[PET-OMat-S (machine-learned potential)] barium lead sulfide BaPb3S4 [Cmmm]: shear modulus (Hill average) = 25.69 GPa, Young's modulus (Hill average) = 65.94 GPa, Poisson's ratio (Hill average) = 0.283, longitudinal speed of sound in a polycrystal = 3.641 km/s, transverse speed of sound in a polycrystal = 2.002 km/s, elastic Debye temperature = 216.9 K
[PET-OMat-S (machine-learned potential)] Mn3Pt2Pd5 [P4/mmm]: shear modulus (Hill average) = 57.52 GPa, Young's modulus (Hill average) = 142.6 GPa, elastic constant C11 = 171.6 GPa, elastic constant C12 = 26.78 GPa, elastic constant C13 = 71.58 GPa, elastic constant C33 = 137.9 GPa
[r²SCAN] Cd2Zn3S2Se3 [Imm2]: shear modulus (Hill average) = 23.25 GPa, Young's modulus (Hill average) = 62.17 GPa, Poisson's ratio (Hill average) = 0.337, longitudinal speed of sound in a polycrystal = 4.319 km/s, transverse speed of sound in a polycrystal = 2.142 km/s
[PET-MAD-S 1.6 (machine-learned potential)] Ca2SiO4 [I4/mmm], pressurized to 16 GPa: shear modulus (Hill average) = 133.9 GPa, Young's modulus (Hill average) = 338.4 GPa, elastic constant C11 = 406.2 GPa, elastic constant C12 = 143.9 GPa, elastic constant C13 = 149.7 GPa, elastic constant C33 = 451.5 GPa [experiment: Ca2SiO4 (phase not stated) at ambient pressure: Young's modulus = 140 GPa]
[MACE-MPA-0 (machine-learned potential)] YCu2GeP [I4mm]: shear modulus (Hill average) = 44.82 GPa, Young's modulus (Hill average) = 116.5 GPa, elastic constant C11 = 181.2 GPa, elastic constant C12 = 58.29 GPa, elastic constant C13 = 65.22 GPa, elastic constant C33 = 136.5 GPa
[MACE-MPA-0 (machine-learned potential)] Cr5Ru3 [Cmmm], on the lattice of Cr5Fe3: shear modulus (Hill average) = 73.98 GPa, Young's modulus (Hill average) = 206.1 GPa, Poisson's ratio (Hill average) = 0.393, longitudinal speed of sound in a polycrystal = 6.468 km/s, transverse speed of sound in a polycrystal = 2.713 km/s, elastic Debye temperature = 403.2 K
[PET-MAD-S 1.6 (machine-learned potential)] strontium magnesium silver antimonide Sr3Mg2Ag2Sb4 [P-3m1]: shear modulus (Hill average) = 27.84 GPa, Young's modulus (Hill average) = 68.24 GPa, elastic constant C11 = 91.22 GPa, elastic constant C12 = 30.67 GPa, elastic constant C13 = 20.05 GPa, elastic constant C33 = 59.99 GPa
[GGA-PBEsol] Cs2SnCl3Br [I4mm]: shear modulus (Hill average) = 7.00 GPa, Young's modulus (Hill average) = 18.57 GPa, elastic constant C11 = 42.38 GPa, elastic constant C12 = 5.58 GPa, elastic constant C13 = 8.26 GPa
[CHGNet 0.3.0 (machine-learned potential)] tantalum selenide Ta5Se4 [I4/m]: shear modulus (Hill average) = 11.66 GPa, Young's modulus (Hill average) = 32.74 GPa, elastic constant C11 = 71.16 GPa, elastic constant C12 = 51.34 GPa, elastic constant C13 = 51.35 GPa, elastic constant C33 = 64.33 GPa
[PET-MAD-S 1.6 (machine-learned potential)] Y-Cu-Ag-Mg compound Y3CuAg2Mg3 [P-62m]: shear modulus (Hill average) = 17.36 GPa, Young's modulus (Hill average) = 47.11 GPa, elastic constant C11 = 77.49 GPa, elastic constant C12 = 37.70 GPa, elastic constant C13 = 52.13 GPa, elastic constant C33 = 57.02 GPa
[MACE-MPA-0 (machine-learned potential)] titanium chromium niobium carbide TiCrNb2C4 [C2/m]: shear modulus (Hill average) = 169.7 GPa, Young's modulus (Hill average) = 424.6 GPa, Poisson's ratio (Hill average) = 0.251, longitudinal speed of sound in a polycrystal = 8.743 km/s, transverse speed of sound in a polycrystal = 5.039 km/s, elastic Debye temperature = 764.0 K
[PET-OMat-S (machine-learned potential)] Co-Ni-Cu compound Co4NiCu [P-6]: shear modulus (Hill average) = 83.21 GPa, Young's modulus (Hill average) = 217.8 GPa, elastic constant C11 = 309.0 GPa, elastic constant C12 = 149.2 GPa, elastic constant C13 = 108.2 GPa, elastic constant C33 = 357.2 GPa
[PET-OMat-S (machine-learned potential)] V2W2C3 [C2/m]: shear modulus (Hill average) = 159.8 GPa, Young's modulus (Hill average) = 401.7 GPa, Poisson's ratio (Hill average) = 0.257, longitudinal speed of sound in a polycrystal = 6.595 km/s, transverse speed of sound in a polycrystal = 3.771 km/s, elastic Debye temperature = 566.5 K
[SevenNet-l3i5 (machine-learned potential)] ordered Hf0.5Ti0.5Br3 [Fm-3m] (remark: not the ground state): shear modulus (Hill average) = 17.30 GPa, Young's modulus (Hill average) = 44.67 GPa, elastic constant C11 = 82.26 GPa, elastic constant C12 = 12.32 GPa, elastic constant C44 = 10.35 GPa, Poisson's ratio (Hill average) = 0.291
[PET-OMat-S (machine-learned potential)] Nb-Mo-Co compound NbMo4Co [F-43m], cell parameters taken from NbFe4Co: shear modulus (Hill average) = 120.2 GPa, Young's modulus (Hill average) = 337.4 GPa, elastic constant C11 = 708.5 GPa, elastic constant C12 = 524.5 GPa, elastic constant C44 = 143.6 GPa, Poisson's ratio (Hill average) = 0.404
[MACE-MPA-0 (machine-learned potential)] Ge4Te3Se [Pm-3m]: shear modulus (Hill average) = 32.10 GPa, Young's modulus (Hill average) = 79.79 GPa, elastic constant C11 = 144.8 GPa, elastic constant C12 = 5.20 GPa, elastic constant C44 = 17.94 GPa, Poisson's ratio (Hill average) = 0.243
[HSE] Sr2VInAl2S8 [P-42m]: shear modulus (Hill average) = 18.73 GPa, Young's modulus (Hill average) = 47.73 GPa, elastic constant C11 = 55.62 GPa, elastic constant C12 = 19.47 GPa, elastic constant C13 = 16.94 GPa, elastic constant C33 = 111.2 GPa
[PET-OMat-S (machine-learned potential)] MoCr4Ga [F-43m]: shear modulus (Hill average) = 80.87 GPa, Young's modulus (Hill average) = 216.4 GPa, elastic constant C11 = 320.5 GPa, elastic constant C12 = 173.8 GPa, elastic constant C44 = 86.34 GPa, Poisson's ratio (Hill average) = 0.338
[PET-OMat-S (machine-learned potential)] Hg5CdS3Se3 [P3m1]: shear modulus (Hill average) = 15.12 GPa, Young's modulus (Hill average) = 40.78 GPa, elastic constant C11 = 65.56 GPa, elastic constant C12 = 37.89 GPa, elastic constant C13 = 29.61 GPa, elastic constant C33 = 78.12 GPa
[rigid-ion Morse (force field)] copper aluminum oxide CuAlO2 [R3m]: shear modulus (Hill average) = 45.81 GPa, Young's modulus (Hill average) = 127.9 GPa, elastic constant C11 = 313.5 GPa, elastic constant C12 = 165.3 GPa, elastic constant C13 = 147.1 GPa, elastic constant C33 = 300.9 GPa
[GGA-PBEsol] In2GaBSb4 [I-42m]: shear modulus (Hill average) = 27.79 GPa, Young's modulus (Hill average) = 71.12 GPa, elastic constant C11 = 78.36 GPa, elastic constant C12 = 39.38 GPa, elastic constant C13 = 41.11 GPa, elastic constant C33 = 84.25 GPa
[SevenNet-0 (machine-learned potential)] zinc indium gallium selenide Zn3InGaSe6 [R3]: shear modulus (Hill average) = 17.11 GPa, Young's modulus (Hill average) = 44.13 GPa, elastic constant C11 = 58.17 GPa, elastic constant C12 = 26.43 GPa, elastic constant C13 = 19.20 GPa, elastic constant C33 = 68.97 GPa
[GGA-PBEsol] ordered Zr0.5Ti0.5NiSi [P-4m2]: shear modulus (Hill average) = 92.58 GPa, Young's modulus (Hill average) = 233.7 GPa, elastic constant C11 = 292.1 GPa, elastic constant C12 = 97.05 GPa, elastic constant C13 = 102.3 GPa
[PET-OMat-S (machine-learned potential)] Mg-Ni-Ga compound MgNiGa [I4mm], cell parameters taken from MgPdGa: shear modulus (Hill average) = 24.67 GPa, Young's modulus (Hill average) = 62.68 GPa, elastic constant C11 = 67.63 GPa, elastic constant C12 = 51.94 GPa, elastic constant C13 = 27.92 GPa, elastic constant C33 = 64.26 GPa